Computed values

MACE-MPA-0 (machine-learned potential) gives MgHgZnS3 [P3m1] a formation energy of -0.8 eV/atom.